Simulation summary

| Compound | System | Method | Remark | Molecular adsorption energy (negative if bound) [eV] |
|---|---|---|---|---|
| a-SiO2 slab with 4.1 surface OH per nm² | pyrrole adsorbed, in-plane cell area 1.45 nm² | HSE06-D3(BJ)//r²SCAN+rVV10 | not checked against measurements; one patch of a glass that a learned potential made; the reference surface relaxed to a lower form; the slab has a lower form | -0.96 |